DFT results

When B2AsBi (R3m) is calculated with r²SCAN+SOC, the volume per atom is 17.0 Å3/atom.